We ran DFT-r2SCAN on triclinic B6Ba2O13Zn2(001) surface (space group P-1) (outermost layer Zn, subsurface 2 O) and found that its surface relaxation Δz of the outer Zn atoms (relative to the slab center, outward positive) is -0.40 Å.

We ran DFT-r2SCAN on tetragonal HfSiV(100) surface (space group P4/nmm) (outermost layer HfSiV, subsurface HfSiV) and found that its surface relaxation Δz of the outer Hf atoms (relative to the slab center, outward positive) is -0.09 Å, its surface relaxation Δz of the outer V atoms (relative to the slab center, outward positive) is -0.11 Å and its surface relaxation Δz of the outer Si atoms (relative to the slab center, outward positive) is 0.05 Å.

We ran DFT-r2SCAN on tetragonal Au3Mg2Zn(100) surface (space group P4/mmm) (outermost layer a half-occupied layer of Mg2Zn, subsurface 3 Au) and found that its surface relaxation Δz of the outer Mg atoms (relative to the slab center, outward positive) is -0.20 Å and its surface relaxation Δz of the outer Zn atoms (relative to the slab center, outward positive) is -0.35 Å.

We ran DFT-r2SCAN on tetragonal C2CoSc(111) surface (space group P4/nmm) (outermost layer C, subsurface ScC) and found that its surface relaxation Δz of the outer C atoms (relative to the slab center, outward positive) is -0.33 Å.

When the (100) surface of ZnPt(CN)4 (space group P42/mcm) (ending in half a plane of Zn over 2 N) is calculated with DFT-r2SCAN, the surface relaxation Δz of the outer Zn atoms (relative to the slab center, outward positive) is -0.16 Å.

When orthorhombic GaLiO4Si(010) surface (space group Pna21) (outermost layer Li (out of LiGa), subsurface O, SiO2, O, Ga (out of LiGa) and LiGa) is calculated with DFT-r2SCAN, the surface relaxation Δz of the outer Li atoms (relative to the slab center, outward positive) is 0.02 Å.

We ran r2SCAN+rVV10 on monoclinic BK3P2(110) surface (space group C2/c) (outermost layer P, subsurface K) and found that its surface relaxation Δz of the outer P atoms (relative to the slab center, outward positive) is -0.24 Å.

We ran DFT-r2SCAN on tetragonal CuGe2Ti(112) surface (space group P4/nmm) (outermost layer Ge, subsurface Ti2Cu2Ge2) and found that its surface relaxation Δz of the outer Ge atoms (relative to the slab center, outward positive) is 0.07 Å.

We ran DFT-r2SCAN on Heusler Au2HfIn(111) surface (outermost layer a half-occupied layer of In, subsurface Au) and found that its surface relaxation Δz of the outer In atoms (relative to the slab center, outward positive) is -0.28 Å.

We ran DFT-r2SCAN on the (10-11) surface of Y4RhZn2Al (space group R-3m) (ending in half a plane of Al over Y) and found that its surface relaxation Δz of the outer Al atoms (relative to the slab center, outward positive) is -0.26 Å.

We ran DFT-r2SCAN on orthorhombic GeNbPt(100) surface (space group Pnma) (outermost layer Nb, subsurface Pt) and found that its surface relaxation Δz of the outer Nb atoms (relative to the slab center, outward positive) is -0.61 Å.

When orthorhombic Co3Rb2S4(112) surface (space group Ibam) (outermost layer a half-occupied layer of Co, subsurface RbS) is calculated with DFT-r2SCAN, the surface relaxation Δz of the outer Co atoms (relative to the slab center, outward positive) is -0.42 Å.

When the (10-10) surface of FeNb4S8 (space group P63/mmc) (ending in half a plane of Nb over 2 S, 2 S, FeNb2, 2 S, 2 S, 2 Nb and 2 S) is calculated with DFT-r2SCAN, the surface relaxation Δz of the outer Nb atoms (relative to the slab center, outward positive) is -0.29 Å.

When hexagonal Ca10Pt7Si3(0001) surface (space group P63/mcm) (outermost layer a half-occupied layer of Ca, subsurface 3 Pt) is calculated with DFT-r2SCAN, the surface relaxation Δz of the outer Ca atoms (relative to the slab center, outward positive) is 0.14 Å.

When the (110) surface of HgP2 (space group Pna21) (ending in Hg over HgP2) is calculated with DFT-r2SCAN, the surface relaxation Δz of the outer Hg atoms (relative to the slab center, outward positive) is -0.97 Å.

When orthorhombic BaCoO5Y2(100) surface (space group Pnma) (outermost layer 2 O, subsurface Y) is calculated with r2SCAN+U, the surface relaxation Δz of the outer O atoms (relative to the slab center, outward positive) is -0.12 Å.